Simulation summary

Crystal & System & Theory & Remark & Core-level Ga 2p3/2 binding-energy shift (relative to the substrate's own line) [eV] \\
\hline
amorphous InGaZnO4 with 6.9 OH per nm² & surface Ga atom (bonded to 3 O, and to O of the adsorbate; 1.3 Å below the adsorbate-free surface's top heavy atom) beside intact adsorbed O3, coverage 0.86 per nm² & PBEsol ΔSCF on r2SCAN+rVV10 geometries & its lab check passed, but had no case like this; one small patch, and a learned potential made the glass; the surface is metastable, as it has a lower form; a bond of the surface opens & 0.45 \\